An O atom (bonded to 3 In and 1 Ga at 1.92 to 2.49 Å) in amorphous In-Ga oxide (In:Ga = 3:1) (defect-free, quenched sample 8) was studied in LAK on r2SCAN geometries (remark: such values missed their lab check; a learned potential made the glass), where its ¹⁷O QCC (C_Q) equals 2.51 MHz. Within DFT (PBEsol), the band of the O-H stretch of OH bonded to three Al (one mode per cell) at the reacting site after the step O-H* + HfCl4 → O-HfCl3* + HCl on hydroxylated (1-102) surface of α-Al2O3 at OH coverages of 4.1 nm⁻² (terminal) and 4.1 nm⁻² (bridging) (1.2 nm² per periodic cell) (remark: the product may have lower forms) is found to have a d_avg of the bonds involved in the stretching mode of 0.975 Å. tungsten-doped TiO2 in the anatase (I41/amd) structure (W on 3.12% of Ti sites, 9.1×10²⁰ W atoms per cm³) (periodically repeated neutral dopants, lattice constants fixed at the undoped r2SCAN values, no SOC) was studied in LAK on r2SCAN geometries (remark: the same calculation in HSE06 missed its lab check), where its calculated doping-induced band gap change between the host-like band edges equals 0.058 eV. N(CH3)3 release from AlH3(N(CH3)3)* on Ru(0001) precovered with 11.8 F per nm², leaving AlH3* and N(CH3)3* (slab cell with a surface area of 1.02 nm²) was studied in harmonic transition-state theory on r2SCAN+rVV10//rev-vdW-DF2 (remark: the same calculation in rev-vdW-DF2 missed its lab check on clean surfaces' barriers; any barrier to entering the layer is left out; only an estimate, as no saddle converged; may be too fast, as any rise to the separated fragments isn't counted), where its log₁₀ of the reaction probability per gas-surface collision at 300 °C, without blocking by the layer equals 0.0. Ga_Sn–Sb_Sn in cassiterite (stannic oxide) (charge +1, spin 1/2, about Cs symmetry, nucleus: Sn with 6 O at 2.03 to 2.21 Å, 2.21 Å from the atom with the most spin) was studied in hybrid DFT (HSE06), where its integrated spin magnetization in the atom's Voronoi volume equals -0.006 electrons, its integrated s spin density inside the atomic PAW sphere equals -0.003 electrons, its Np↑ − Np↓ in the atom's PAW sphere equals -0.006 electrons, its d-projected spin magnetization within the atom's PAW sphere equals -0.003 electrons and its f component of the site's PAW-sphere spin magnetisation equals 0.001 electrons. Within LAK on r2SCAN geometries, an O atom (bonded to 3 Ga and 1 Zn; 2.68 Å from the defect) at interstitial H (charge -1; as H on metal; nearest metals Ga at 1.6 Å, Ga at 1.7 Å, Ga at 2.8 Å, Ga at 3.0 Å and Ga at 3.1 Å) in amorphous Ga-Zn oxide (Ga:Zn = 5:1) (remark: such values missed their lab check; a learned potential made the glass; usually not the lowest form at this charge) is found to have a ¹⁷O QCC (C_Q) of -2.23 MHz. C on O's site in beta-Ga2O3 (C2/m) (charge -1, spin 1/2, on the O site with 3 Ga at a mean 1.87 Å, about Cs symmetry, nucleus: Ga with 1 C at 1.90 Å and 5 O at 1.97 to 2.24 Å, 1.9 Å from the atom with the most spin) was studied in DD-PBE0 on HSE06 geometries (remark: the isotropic part lacks core polarization), where its Fermi contact term for ⁶⁹Ga equals -222 MHz and its dipolar hyperfine coupling T(⁶⁹Ga) (A∥ = A_iso + 2T) equals 6.54 MHz. A Zn atom (bonded to 4 O at 1.87 to 2.17 Å) in amorphous Ga-Zn oxide (Ga:Zn = 1:5) (defect-free, quenched sample 6) was studied in LAK on r2SCAN geometries (remark: such values missed their lab check; a learned potential made the glass), where its ⁶⁷Zn quadrupole coupling constant (C_Q) equals 36.1 MHz. Within DD-RSH-CAM, a P_i center in rhombohedral barium titanium oxide (remark: a lower state may be missing; this method missed its lab check on levels) is found to have an E_ZPL (hole capture, initial charge +2) of 4.04 eV, a lattice relaxation energy for hole capture by the +2 charge state of 1.23 eV, a mean energy of the phonons coupled to hole capture by a centre of charge +2 of 89 meV, a S (Huang–Rhys, lower bound) for h⁺ capture at q = +2 of 13.8, a classical nonradiative hole-trapping barrier (defect charge +2 before capture) of 1.62 eV and a photoluminescence peak energy for radiative recombination of a valence-band hole with the defect in charge state +2 of 2.81 eV. Within DFT (r2SCAN), Ta substituting for Si at the (211) twin boundary in C11b WSi2 (one solute atom per 0.85 nm²) (remark: not checked against measurements) is found to have an E_seg,min (from a substitutional site in bulk WSi2, negative if bound) of -3.10 eV. A Ga atom (bonded to 5 O; 3.42 Å from the defect) at an O vacancy holding one H (charge -1; as H on metal; the missing O was bonded to 3 Ga; nearest metals Ga at 1.7 Å, Ga at 1.8 Å, Ga at 2.2 Å, In at 3.2 Å and Ga at 3.4 Å) in indium gallium oxide (amorphous, 1 In per 5 Ga) was studied in LAK on r2SCAN geometries (remark: such values missed their lab check; a learned potential made the glass; metals trap two of the electrons, and in HSE06 such forms are almost never as stable as charge +1), where its ⁷¹Ga quadrupolar coupling constant C_Q equals -18.6 MHz. An F atom (bonded to Ta, and to Ru of the surface; one of 2 alike) of intact adsorbed TaF5 on clean (110)-oriented RuAl surface (surface coverage 1.00 nm⁻²) was studied in PBEsol ΔSCF on r2SCAN+rVV10 geometries (remark: not checked against measurements), where its ΔEB(F 1s) + Φ(adsorbate-free surface), relative to the average over 5 F bonded to Ta in gaseous TaF5 equals -3.88 eV.